{"formula": "amorphous phase of TiO2", "case": "reaction Ti-O + CH3OH → Ti-OCH3 + H-O of one molecule with one Ti-O bond, in the product structure for one 1.84 Å bond of the attacked TiO6 unit, selected for low transition-state energy, the leaving O bridging 2 Ti at an angle of 101°", "xc": "r2SCAN+rVV10", "remark": "a learned potential made the glass; other bonds change too", "QTAIM charge of the attacked Ti center [e]": 2.31, "leaving O Bader charge [e]": -1.30, "QTAIM charge of the molecule's O atom [e]": -1.12, "net atomic charge of the transferred H from Bader analysis [e]": 0.65}